Simulation summary

Os in P63/mmc, unsupported (11-20) film with a thickness of 0.41 nm, made, at 300 K, for charge transport in the [0001] direction in a slab of 3 atomic planes; DFT (r2SCAN) (remark: not checked against measurements; magnetic here, unlike the bulk, perhaps spuriously; functionals differ widely on its moments; another spin state competes); ballistic conductance divided by width (Gb/W) 3.95 G₀/nm; ballistic conductance per unit cross-sectional area 0.745 ×10¹⁵ S/m²; Sharvin conductance per unit area relative to the bulk value 0.518; conductivity ratio σ/σ_bulk assuming equal, constant relaxation times 0.258; ballistic conductance fraction max(G↑, G↓)/(G↑ + G↓) 50 %
WOI3 in Pnnm; RPBE//rev-vdW-DF2 (remark: open d shells are described poorly without a U; only collinear orders in a small cell were searched); M_tot per f.u. 0.00 μ_B; maximum local moment m_max 0.72 μ_B